Computed values

Task: estimate the mBJ result for InBN2 (#115) (ε_biax = -0.5% in the (110) plane).
Answer: calculated VBM–CBM gap 1.68 eV

Q: What does DFT (PBEsol) give for Be2Ge (#225)?
A: The softest optical mode frequency at q = 0 (negative if unstable) is 371.8 cm⁻¹.

Q: What does DFT (LDA) give for RhNiAl2 (P4/mmm)?
A: The volume per atom is 12.2 Å3/atom.

Task: estimate the DFT (LDA) result for boron nitride (#216).
Answer: Voigt–Reuss–Hill shear modulus 402.1 GPa, Young's modulus E in the Hill approximation 905.2 GPa, elastic stiffness coefficient c11 821.8 GPa, elastic stiffness coefficient c12 193.3 GPa, elastic stiffness coefficient c44 474.3 GPa and ν (Hill average) 0.126
In experiments on BN (F-43m), the shear modulus is 409 GPa (cubic, isotropic average), the Young's modulus is 909 GPa (cubic, polycrystal, 298 K), the C11 is 820 GPa (cubic (c-BN)), the C12 is 190 GPa (cubic, 298 K), the C44 is 480 GPa (cubic) and the Poisson's ratio is 0.15 (cubic).